a-InGaZnO4 model prepared by cooling at 270 K/ps, Zn atom (neighbours O at 1.91, 1.96, 1.99 and 2.03 Å; nearest metal Zn at 3.05 Å), quenched, defect-free, sample ID 6 | LAK ΔSCF on r2SCAN geometries (remark: not checked against measurements; a learned potential made the glass) | core-level Zn 2p binding-energy shift (relative to its element's mean in the defect-free film) -0.54 eV